DFT results

Calculations on InAl3P2As2 (R3m) with vdW-DF-cx yield a calculated smallest valence-to-conduction band gap at the same k-point of 1.629 eV.
With r2SCAN meta-GGA, we obtain for As1 Sc4 Se3(100) surface (#139) (5.4 Å thick layer) (remark: doubtful) a DOS near EF (about ±0.2 eV) of 0.558 states/eV per atom.
Calculations on Sb2S2Te (R3m) with r²SCAN+D3(BJ) yield a conduction-band effective mass of 0.49 m_0.
With HISS, we obtain for the point defect Ti_{Hf} in Cu1 Ge2 Hf1 (#129) (1/8 substitution) a DOS near EF (about ±0.4 eV) of 0.295 states/eV per atom.
Calculations on Sr1 Te2 (#62) with HSE06 hybrid DFT yield a unit-cell parameter a of 8.069 Å, a lattice constant b of 4.414 Å and a lattice constant c of 11.20 Å.
With HSE06 hybrid DFT, we obtain for Co2 Ni1 Ru3(112̄0) surface (#156) (7.9 Å thick layer) (remark: doubtful: it includes the strain energy of another functional's geometry) a surface energy per unit area of 2.58 J/m^2.
With PET-OMat-S (machine-learned potential), we obtain for the point defect Ru_{Fe} in L21 Co₂FeAl (1/8 substitution) a substitution energy of 1.05 eV.
With optB88-vdW, we obtain for the point defect Vac_{K}[0] in K1 Se4 Te1 Tl1 (#8) (28 atoms per supercell, pure elements as reference) (remark: doubtful: it includes the strain energy of another functional's geometry) an E_form of 3.19 eV.
Calculations on Co3 Nb2 Zn2(0001) surface (#166) (19.0 Å thick layer) with BLYP yield a net spin moment of 0.10 μ_B/atom.
Calculations on ZnPbS2 (P4/mmm) with HSE06 hybrid DFT yield a DOS near EF (about ±0.4 eV) of 0.134 states/eV per atom.
With HSE06 hybrid DFT, we obtain for the point defect Vac_{Ni}[0] in Al3 Ni2 Ta1 (#123) (24 atoms per supercell, pure elements as reference) (remark: doubtful: it includes the strain energy of another functional's geometry) an E_form of 1.23 eV.
Calculations on Au2 Bi1 In1 (#187) with vdW-DF-cx yield a DOS near EF (about ±0.4 eV) of 0.387 states/eV per atom.
With PBEsol+U, we obtain for Cr1 Cu1 Ge1 S4 (#12) a calculated HOMO-LUMO gap of 0.114 eV.
With r2SCAN meta-GGA, we obtain for the point defect Vac_{Ni}[0] (site 2 of 3) in Cu3 Ni5 (#166) (32-atom host supercell, Ni-rich regime) an E_form of 1.27 eV.
With r2SCAN meta-GGA, we obtain for Ir substituting for W in WAl12 (Im-3) (1 in 4) a unit-cell parameter a of 7.521 Å, a mean distance between the dopant and its 12 nearest neighbours of 2.718 Å and a per-atom volume change ΔV/V0 of -0.727 %.
Calculations on Cu1 Ga1 Mn4 Se8 (#119) with HSE06 hybrid DFT yield a DOS near EF (about ±0.4 eV) of 0.286 states/eV per atom, an electron spin polarization in an energy window around EF of 99.14 % and a highest spin moment of any atom of 4.280 μ_B.
Calculations on the (100) face of stishovite (silicon(IV) oxide) (8.4 Å thick layer) with HSE06 hybrid DFT yield a VBM depth below vacuum of 9.97 eV. When SiO2 (amorphous) is measured, the ionisation energy is 9.4 eV.
Calculations on Pt1 Si4 Ti3 (#6) with PBEsol+DMFT yield a largest paramagnetic-state d-shell local moment at long times of 0.148 μ_B and a max. d-shell μ_inst of 1.654 μ_B.
Calculations on Al2 Ge2 O7 (#14) with HSEsol yield a calculated bandgap of 5.31 eV.
With r2SCAN meta-GGA, we obtain for the point defect Rh_{Sn}[0] in La1 Ni1 Rh1 Sb1 Sn1 (#129) (30-atom host supercell) a DOS near EF (about ±0.4 eV) of 0.683 states/eV per atom.
Calculations on a neutral In vacancy (site 2 of 4) in In4AlN5 (Cm) (30-atom cell) with DFT (PBEsol) yield a total spin magnetic moment of the cell of 3 μ_B and a highest spin moment of any atom of 0.549 μ_B.
Calculations on O5 Ti1 V2 (#63) with HSE12 yield a net spin moment of 0.50 μ_B/atom.
Calculations on the point defect Sb_{Se} (next to 2 Ta and 1 Zr) in Se6 Ta1 Zr2 (#2) (1/24 substitution) with HSE06+D3(BJ) yield a DOS near EF (about ±0.4 eV) of 0.240 states/eV per atom.
With r²SCAN+D3(BJ), we obtain for the point defect Vac_{Te}[0] in ordered CdS₀.₂₅Se₀.₂₅Te₀.₅ (#25) (32 atoms per supercell, pure elements as reference) (remark: doubtful: it includes the strain energy of another functional's geometry) an E_form of 2.51 eV.